First-principles data

We ran r²SCAN+D4 on CdB2O3F2 in No. 157 and found that its total magnetic moment per atom is 0.00 μ_B/atom.